Computed values

We ran PBEsol on polar o-ZrO2 with 3.12% of the cations replaced by Ca and 1.56% of the O sites left vacant as compensation ((001) layer biaxially strained by +2%, one Zr31CaO63 quasirandom cell, no configurational averaging) (remark: not checked against measurements) and found that its theoretical VBM–CBM gap (counting any defect levels) is 3.5 eV.

When CH4 on GaN(0001) with 75% of top Ga sites capped by NH2 and 25% by NH3 (molecularly adsorbed at 0.95 per nm²) is calculated with r²SCAN+rVV10 (remark: the slab has an unscreened polarization field), the total Bader charge summed over the adsorbate atoms, net of nuclear charge is 0.00 e and the vacuum energy level shift on adsorption is -0.04 eV.

When a Mg_Si center in alpha-quartz SiO2 (charge -1, spin 1/2, about C1 symmetry, nucleus: Si with 4 O at 1.57 to 1.64 Å, 3.99 Å from the atom with the most spin) is calculated with DD-PBE0 on HSE06 geometries (remark: HSE06, which gave the structure, may spread the hole too far), the N↑ − N↓ in the atom's Voronoi cell is 0.000 electrons.

We ran optB88-vdW//r²SCAN+rVV10 on the reaction HfCl4 → HfCl3* + Cl* at a full inhibitor layer of thiophene (bound by thiophene → C4H4S*; 2.7 per nm²) on clean W(110) (supercell area of 1.48 nm²) (remark: not checked against measurements) and found that its reaction energy from the separated reactants to the adsorbed products is -0.49 eV.

When cyclo[CCHCHCHCH](ads) → CHCHCHCHC(ads) on Ir(111) is calculated with harmonic transition-state theory on rev-vdW-DF2 (remark: this method missed its lab check on barriers), the log10 of the rate constant of the forward reaction in s⁻¹ at 200 °C is 4.1, the log10 of the rate constant of the forward reaction in s⁻¹ at 300 °C is 5.6, the log10 of the rate constant of the forward reaction in s⁻¹ at 400 °C is 6.8 and the log10(k_rev/s⁻¹) at 300 °C is -1.1.

When gaseous WFCl4 (name: tetrachlorofluorotungsten) is calculated with ωB97M-V//ωB97X-D3(BJ), the change in cation energy upon geometry optimization from the neutral structure is -0.34 eV and the energy change of the anion on relaxation from the neutral geometry is -0.31 eV.

When a Cp adlayer on Si-terminated NiSi2(111) (A = 1.54 nm²) is calculated with rev-vdW-DF2 (remark: a forced packing, past saturation), the Φ at 5.9 adsorbates per nm² is 3.83 eV and the average Bader charge per adsorbate at a coverage of 5.9 nm⁻² is -0.62 e.

When hexagonal YRh3B2 (#191) (geometry optimized at the r²SCAN level) is calculated with r²SCAN + spin-orbit coupling, the ρλ along the a axis at constant λ is 30.3 ×10⁻¹⁶ Ω m², the ρλ along the c axis at constant λ is 5.78 ×10⁻¹⁶ Ω m² and the ρλ product (constant mean free path, from the direction-averaged conductivity) is 12.6 ×10⁻¹⁶ Ω m².